When Ga2SrB2O7 (space group Cmcm) (at 300 K) is calculated with r²SCAN, the heat-carrier mean free path (median) is 7.6 nm, the thermal-conductivity-weighted median phonon group velocity is 2.4 km/s and the median relaxation time of heat-carrying phonons is 3.3 ps. When NASICON NZP (at 300 K) is calculated with r²SCAN, the heat-carrier mean free path (median) is 10 nm and the median relaxation time of heat-carrying phonons is 3.1 ps. When wurtzite indium(III) nitride (space group P6_3mc) (at 600 K) is calculated with r²SCAN, the heat-carrier mean free path (median) is 100 nm, the thermal-conductivity-weighted median phonon group velocity is 2.7 km/s and the median relaxation time of heat-carrying phonons is 28 ps. We ran r²SCAN+rVV10 on C2H13B11KNO (space group C2/m) (at 300 K) and found that its heat-carrier mean free path (median) is 4.3 nm and its median relaxation time of heat-carrying phonons is 1.9 ps. We ran r²SCAN on BaZn(CN2)2 (space group Pbca) (at 300 K) and found that its heat-carrier mean free path (median) is 40 nm and its median relaxation time of heat-carrying phonons is 17 ps. We ran r²SCAN on Ba2BN2F (space group Pnma) (at 300 K) and found that its heat-carrier mean free path (median) is 19 nm and its median relaxation time of heat-carrying phonons is 10 ps. We ran r²SCAN on β-Cu2V2O7 (space group C2/c) (at 300 K) and found that its heat-carrier mean free path (median) is 10 nm and its median relaxation time of heat-carrying phonons is 3.8 ps. We ran r²SCAN on lithium metaarsenate (space group C2/c) (at 300 K) and found that its heat-carrier mean free path (median) is 7.9 nm and its median relaxation time of heat-carrying phonons is 2.9 ps. When A-site-ordered perovskite Fe4Cu3NdO12 (at 600 K) is calculated with r²SCAN+U, the heat-carrier mean free path (median) is 41 nm, the thermal-conductivity-weighted median phonon group velocity is 3.8 km/s and the median relaxation time of heat-carrying phonons is 11 ps. We ran r²SCAN+U on bartelkeite (PbFeGe3O7(OH)2·H2O) (at 300 K) and found that its heat-carrier mean free path (median) is 21 nm and its median relaxation time of heat-carrying phonons is 8.8 ps. When Rh2Ca3Ge3O12 garnet (at 600 K) is calculated with r²SCAN, the heat-carrier mean free path (median) is 28 nm, the thermal-conductivity-weighted median phonon group velocity is 3.4 km/s and the median relaxation time of heat-carrying phonons is 7.3 ps. When TiGa2O5 (space group C2/c) (at 300 K) is calculated with r²SCAN, the heat-carrier mean free path (median) is 4.0 nm, the thermal-conductivity-weighted median phonon group velocity is 3.0 km/s and the median relaxation time of heat-carrying phonons is 1.2 ps. When quadruple perovskite Cr4Mn3LaO12 (at 600 K) is calculated with r²SCAN+U, the heat-carrier mean free path (median) is 51 nm, the thermal-conductivity-weighted median phonon group velocity is 4.1 km/s and the median relaxation time of heat-carrying phonons is 13 ps. When Bi4Au3Ce3 (space group I-43d) (at 300 K) is calculated with r²SCAN+rVV10, the heat-carrier mean free path (median) is 55 nm, the thermal-conductivity-weighted median phonon group velocity is 1.6 km/s and the median relaxation time of heat-carrying phonons is 31 ps. We ran r²SCAN on La2CN3Cl (space group Cmmm) (at 600 K) and found that its heat-carrier mean free path (median) is 6.8 nm and its median relaxation time of heat-carrying phonons is 3.2 ps. We ran r²SCAN on scandium selenite (space group P6_3/m) (at 300 K) and found that its heat-carrier mean free path (median) is 11 nm and its median relaxation time of heat-carrying phonons is 5.9 ps. We ran r²SCAN+rVV10 on PdS2O8 (space group C2/m) (at 300 K) and found that its heat-carrier mean free path (median) is 16 nm, its thermal-conductivity-weighted median phonon group velocity is 2.7 km/s and its median relaxation time of heat-carrying phonons is 4.8 ps. When RbLi2Ga2(BO3)3 (space group P2/c) (at 300 K) is calculated with r²SCAN, the heat-carrier mean free path (median) is 11 nm and the median relaxation time of heat-carrying phonons is 4.7 ps. We ran r²SCAN on Rb6Si2O7 (space group P2_1/c) (at 300 K) and found that its heat-carrier mean free path (median) is 11 nm. We ran r²SCAN on Cu5Bi2B4O14 (space group P-1) (at 300 K) and found that its heat-carrier mean free path (median) is 21 nm and its median relaxation time of heat-carrying phonons is 8.8 ps. When RuNa4H6 (space group R-3c) (at 300 K) is calculated with r²SCAN, the heat-carrier mean free path (median) is 16 nm and the median relaxation time of heat-carrying phonons is 5.7 ps. When SrTi4As6O24 (space group R-3) (at 300 K) is calculated with r²SCAN, the heat-carrier mean free path (median) is 2.7 nm, the thermal-conductivity-weighted median phonon group velocity is 1.8 km/s and the median relaxation time of heat-carrying phonons is 1.6 ps. When lithium copper pyrophosphate (space group C2/c) (at 300 K) is calculated with r²SCAN, the heat-carrier mean free path (median) is 33 nm and the median relaxation time of heat-carrying phonons is 12 ps. We ran r²SCAN on Cu7YO12 (space group Im-3) (at 300 K) and found that its heat-carrier mean free path (median) is 79 nm, its thermal-conductivity-weighted median phonon group velocity is 3.8 km/s and its median relaxation time of heat-carrying phonons is 21 ps.